Calculated properties

Crystal	Symmetry	Theory	Result
hexagonal Ti3Ir2In3	P-62m, hexagonal	DFT-r2SCAN	density 10.25 g/cm³; energy above the convex hull of competing phases -27 meV per atom; energy of cohesion 5.05 eV atom⁻¹; density of states at the Fermi energy 0.28 per eV per atom
PrBi7In8O24	P1	r²SCANh	density 8.66 g/cm³; energy above the convex hull of competing phases 45 meV per atom